Calculations on the reaction Hf(NMe2)4 → HfC8H24N4(H)* (in which the surface's O-H bond parts, with what it took from the surface in brackets; Hf(NMe2)4 = tetrakis(dimethylamido)hafnium) at a full inhibitor layer of pinacolborane (bound by HBpin + H* → BC6H12O2* + H2; 3.3 per nm²) on amorphous HfO2 with 6.7 OH per nm² (1.19 nm² cell) with r2SCAN+rVV10 (remark: one patch of a glass that a learned potential made) yield a Bader partial charge on the reacting O atom in the transition-state structure of -1.34 e, a Bader partial charge on the reacting H atom in the transition-state structure of 0.54 e and a Bader partial charge on the reacting N atom in the transition-state structure of -1.18 e.
Calculations on the reaction C6H17N2Si* → CH2* + C5H15N2Si* at a full inhibitor layer of bis(dimethylamino)dimethylsilane (bound by SiMe2(NMe2)2 → SiC6H17N2* + ½ H2; 1.9 per nm²) on clean (0001) facet of Ru (1.57 nm² supercell) with transition-state theory on r2SCAN+rVV10 (remark: this method missed its lab check on layers' densities and losses; faster ways of decomposing weren't searched; the product can fall back, so it assumes a further step that takes 1 s; the products may lie far above their lowest places; with estimated vibrations) yield a log10(r_net / s⁻¹) per site at 150 °C, competing reactions neglected of 6.0, a log10(r_net / s⁻¹) per site at 250 °C, competing reactions neglected of 4.8, a log10(r_net / s⁻¹) per site at 350 °C, competing reactions neglected of 3.9 and a log10(r_net / s⁻¹) per site at 450 °C, competing reactions neglected of 3.3.
Calculations on the reaction O-H* + RuCpEt(CO)2 → O-Ru(C5H5)(CO)2* + C2H6 (RuCpEt(CO)2 = dicarbonyl(cyclopentadienyl)(ethyl)ruthenium) at a full inhibitor layer of acetic acid (bound by AcOH + OH* → C2H3O2* + H2O; 3.4 per nm²) on OH-terminated amorphous SiO₂ (4.1 OH nm⁻²) (1.45 nm² supercell) with r2SCAN+rVV10 (remark: a spectator ligand has slipped on or left its metal; an unconfirmed saddle; one patch of a glass that a learned potential made; the slab has a lower form) yield a TS bond length of the reacting H–C pair of 1.51 angstrom, a TS bond length of the reacting Ru–O pair of 2.25 angstrom, a TS bond length of the reacting O–H pair of 1.18 angstrom and a TS bond length of the reacting Ru–C pair of 2.31 angstrom.
Calculations on the reaction Hf(MeCp)2Me2 → C14H19Hf* + H* (by C-H scission, with the H going to the surface's N; Hf(MeCp)2Me2 = dimethylbis(methylcyclopentadienyl)hafnium) on bare TiN(100) slab (1.78 nm² supercell) with r2SCAN+rVV10 yield a Bader partial charge on the reacting Ti atom in the transition-state structure of 1.86 e, a Bader partial charge on the reacting N atom in the transition-state structure of -1.74 e, a Bader partial charge on the reacting C atom in the transition-state structure of -0.50 e and a Bader partial charge on the reacting H atom in the transition-state structure of 0.34 e.